DFT results

Crystal  Space group  Theory  Result
SnB₂S₄  P2₁/c  r2SCAN shifted to the HSE06 gap  refractive index at 589 nm (at 41° from c) 2.86; refractive index at 589 nm (at 20° from a) 2.90; refractive index at 589 nm (along b) 2.94
KSrPSe₄  P2₁/m  r2SCAN+rVV10 shifted to the HSE06 gap  refractive index at 589 nm (at 44° from c) 2.28; refractive index at 589 nm (at 26° from a) 2.36; refractive index at 589 nm (along b) 2.37
YSb₃Te₆  P2₁/m  r2SCAN+rVV10 shifted to the HSE06 gap  refractive index at 589 nm (along b) 4.82; refractive index at 589 nm (at 31° from a) 4.86; refractive index at 589 nm (at 12° from c) 5.31
HgTiTeO6  P-31c  r2SCAN shifted to the HSE06 gap  refractive index at 589 nm (across c) 2.27; refractive index at 589 nm (along c) 2.16
HgTcO₄F  C2/m  r2SCAN+rVV10 shifted to the HSE06 gap  refractive index at 589 nm (perpendicular to the ab plane) 2.02; refractive index at 589 nm (along b) 2.05; refractive index at 589 nm (along a) 2.09
KLiPu₂S₄  Cmcm  r2SCAN shifted to the HSE06 gap  refractive index at 589 nm (along a) 2.48; refractive index at 589 nm (along b) 2.36; refractive index at 589 nm (along c) 2.48
Li₂NbVOs₂Ge₂  P-4m2  r2SCAN shifted to the HSE06 gap  refractive index at 589 nm (across c) 4.70; refractive index at 589 nm (along c) 5.75
CrAt₂  C2/m  r2SCAN+rVV10 shifted to the HSE06 gap  refractive index at 589 nm (at 52° from c) 2.78; refractive index at 589 nm (along b) 2.82; refractive index at 589 nm (at 27° from a) 3.80
AgAuI₂Cl₂  C2/c  r2SCAN+rVV10 shifted to the HSE06 gap  refractive index at 589 nm (at 12° from a) 2.89; refractive index at 589 nm (along b) 4.31; refractive index at 589 nm (at 36° from c) 5.03
CoMnO₄  C2/m  r2SCAN+U+rVV10 shifted to the HSE06 gap  refractive index at 589 nm (perpendicular to the bc plane) 2.46; refractive index at 589 nm (along c) 3.14; refractive index at 589 nm (along b) 3.15
FrCuO  Cmcm  r2SCAN+rVV10 shifted to the HSE06 gap  refractive index at 589 nm (along a) 1.94; refractive index at 589 nm (along b) 2.02; refractive index at 589 nm (along c) 2.71
Na₂LiVO₄  Pmn2₁  r2SCAN shifted to the HSE06 gap  refractive index at 589 nm (along a) 1.78; refractive index at 589 nm (along b) 1.77; refractive index at 589 nm (along c) 1.78
Mg₃TcH₇  P6₃/mmc  r2SCAN shifted to the HSE06 gap  refractive index at 589 nm (across c) 2.20; refractive index at 589 nm (along c) 2.16
GdAuSe₂  P-42₁m  r2SCAN shifted to the HSE06 gap  refractive index at 589 nm (across c) 3.60; refractive index at 589 nm (along c) 3.47
MgCd₂O₃  P-3m1  r2SCAN shifted to the HSE06 gap  refractive index at 589 nm (across c) 2.16; refractive index at 589 nm (along c) 2.23
C₆H₁₀N₄  P2₁/c  r2SCAN+rVV10 shifted to the HSE06 gap  refractive index at 589 nm (at 4° from c) 1.74; refractive index at 589 nm (along b) 1.87; refractive index at 589 nm (nearly perpendicular to the bc plane) 2.17
Cu₂SO₄  Fddd  r2SCAN+rVV10 shifted to the HSE06 gap  refractive index at 589 nm (along a) 2.01; refractive index at 589 nm (along b) 1.86; refractive index at 589 nm (along c) 1.95
LiAc₂MoO₆  P2₁/c  r2SCAN+U shifted to the HSE06 gap  refractive index at 589 nm (nearly perpendicular to the ab plane) 1.88; refractive index at 589 nm (at 8° from a) 2.09; refractive index at 589 nm (along b) 2.16
Ca₂CrF₈  P-1  r2SCAN+U shifted to the HSE06 gap  refractive index at 589 nm (at 43° from c) 1.51; refractive index at 589 nm (at 47° from b) 1.59; refractive index at 589 nm (at 36° from a) 1.66
Ba4ZnTiTa2O12  I41/amd  r2SCAN shifted to the HSE06 gap  refractive index at 589 nm (across c) 2.18; refractive index at 589 nm (along c) 2.20
CoSbP  P2₁/c  r2SCAN shifted to the HSE06 gap  refractive index at 589 nm (at 38° from a) 5.40; refractive index at 589 nm (at 13° from c) 5.51; refractive index at 589 nm (along b) 5.81
SrNiUSe3  Cmcm  r2SCAN shifted to the HSE06 gap  refractive index at 589 nm (along a) 3.15; refractive index at 589 nm (along b) 3.01; refractive index at 589 nm (along c) 2.76
CsCuPo  C2/m  r2SCAN+rVV10 shifted to the HSE06 gap  refractive index at 589 nm (at 32° from c) 2.35; refractive index at 589 nm (along b) 3.06; refractive index at 589 nm (at 46° from a) 3.10
KUCl₅  C2/c  r2SCAN+U shifted to the HSE06 gap  refractive index at 589 nm (at 10° from c) 1.64; refractive index at 589 nm (along b) 1.69; refractive index at 589 nm (nearly perpendicular to the bc plane) 1.70
AgHP₂O₆  C2/c  r2SCAN+rVV10 shifted to the HSE06 gap  refractive index at 589 nm (nearly perpendicular to the ab plane) 1.69; refractive index at 589 nm (along b) 1.69; refractive index at 589 nm (at 7° from a) 1.74
K2TiO2Se  C2/c  r2SCAN shifted to the HSE06 gap  refractive index at 589 nm (at 12° from a) 1.92; refractive index at 589 nm (at 12° from c) 2.04; refractive index at 589 nm (along b) 2.21
SmBiO₄  C2/c  r2SCAN shifted to the HSE06 gap  refractive index at 589 nm (along b) 2.34; refractive index at 589 nm (nearly perpendicular to the bc plane) 2.34; refractive index at 589 nm (at 4° from c) 2.43
Pb₂LaSbO₆  R-3  r2SCAN shifted to the HSE06 gap  refractive index at 589 nm (across c) 2.28; refractive index at 589 nm (along c) 2.30
Ba₃Sc₄O₉  R-3m  r2SCAN shifted to the HSE06 gap  refractive index at 589 nm (across c) 2.03; refractive index at 589 nm (along c) 2.10
AgPdCl₄  P-1  r2SCAN+rVV10 shifted to the HSE06 gap  refractive index at 589 nm (at 35° from b) 1.55; refractive index at 589 nm (at 46° from a) 1.90; refractive index at 589 nm (another way at 46° from a) 2.10
CaBiGaO4  Cmcm  r2SCAN shifted to the HSE06 gap  refractive index at 589 nm (along a) 2.12; refractive index at 589 nm (along b) 2.22; refractive index at 589 nm (along c) 2.26
TlSr₂ScO₅  Ima2  r2SCAN shifted to the HSE06 gap  refractive index at 589 nm (along a) 2.22; refractive index at 589 nm (along b) 2.06; refractive index at 589 nm (along c) 2.05